[r²SCAN] Nb4MoSi3 (I4/mcm): CIELAB lightness L* = 80, CIELAB red-green coordinate a* = 1, colour coordinate b* = 3, CIE 1976 a,b chroma = 3
[r²SCAN] Mg3IrZn8 (#160): CIELAB lightness L* = 85, CIELAB red-green coordinate a* = 0.00, colour coordinate b* = 2, CIE 1976 a,b chroma = 2
[r²SCAN] Y5NS4 (I4/mmm): CIELAB lightness L* = 83, CIELAB red-green coordinate a* = -8, colour coordinate b* = 57, CIE 1976 a,b chroma = 58
[r²SCAN] Cu2Au3Zn4 (Immm): CIELAB lightness L* = 88, CIELAB red-green coordinate a* = 4, colour coordinate b* = 14, CIE 1976 a,b chroma = 14
[r²SCAN] BaCa2MgPt (#123): CIELAB lightness L* = 76, CIELAB red-green coordinate a* = 2, colour coordinate b* = 6, CIE 1976 a,b chroma = 6
[r²SCAN] Mg2Pt5Ge (#55): CIELAB lightness L* = 85, CIELAB red-green coordinate a* = -1, colour coordinate b* = 5, CIE 1976 a,b chroma = 5
[r2SCAN+rVV10] Y6BiAs2Se3 (C2/m): CIELAB lightness L* = 55, CIELAB red-green coordinate a* = -1, colour coordinate b* = -11, CIE 1976 a,b chroma = 11
[r²SCAN] Ir2InGa2 (#139): CIELAB lightness L* = 75, CIELAB red-green coordinate a* = 3, colour coordinate b* = 1, CIE 1976 a,b chroma = 3
[r²SCAN] Ti6AlAs2 (P-62m): CIELAB lightness L* = 74, CIELAB red-green coordinate a* = 12, colour coordinate b* = -2, CIE 1976 a,b chroma = 12
[r²SCAN] Hf6RhTe2 (#189): CIELAB lightness L* = 78, CIELAB red-green coordinate a* = 0.00, colour coordinate b* = 2, CIE 1976 a,b chroma = 2
[r²SCAN] Sc4CSb2N (#164): CIELAB lightness L* = 77, CIELAB red-green coordinate a* = 4, colour coordinate b* = 6, CIE 1976 a,b chroma = 7
[r2SCAN+rVV10] BaPdBi3 (#31): CIELAB lightness L* = 79, CIELAB red-green coordinate a* = 2, colour coordinate b* = 3, CIE 1976 a,b chroma = 3
[r²SCAN] SrAu2Al5 (#71): CIELAB lightness L* = 81, CIELAB red-green coordinate a* = -2, colour coordinate b* = -5, CIE 1976 a,b chroma = 5
[r²SCAN] Sr2Pt4Zn3Sb (#115): CIELAB lightness L* = 82, CIELAB red-green coordinate a* = 0.00, colour coordinate b* = 7, CIE 1976 a,b chroma = 7
[r²SCAN] Tc3NiP4 (#6): CIELAB lightness L* = 75, CIELAB red-green coordinate a* = -1, colour coordinate b* = 3, CIE 1976 a,b chroma = 3
[r²SCAN] CaAu2InGa (#129): CIELAB lightness L* = 89, CIELAB red-green coordinate a* = -4, colour coordinate b* = 11, CIE 1976 a,b chroma = 12